| Compound | Case | Method | Result |
|---|---|---|---|
| gaseous HfBrCl3 | - | ωB97X-D3(BJ) | dipole moment μ 0.10 D |
| gaseous PCl2(NiPr2) | name: dichloro(diisopropylamino)phosphine | ωB97M-V without VV10//ωB97X-D3(BJ) | μ 3.58 D |